Computed values

perovskite-type SrTiO$_{3}$ with 2 Na on the Sr sublattice and 1 vacancy on the O sublattice per 4 formula units (zero-stress geometry with Cm symmetry, lowest-energy atomic arrangement found, axes chosen so that a$_{pc}$ ≤ b$_{pc}$ ≤ c$_{pc}$) was studied in r²SCAN+rVV10 (remark: not checked against measurements), where its lattice constant a equals 3.730 Å, its b equals 3.919 Å, its cell length c equals 4.027 Å, its cell volume divided by the number of formula units equals 58.79 Å^3, its ⟨B–X–B⟩ angle (B = octahedral cation, X = bridging anion) equals 157.0 deg and its maximum lattice angle deviation from 90° equals 3.0 deg.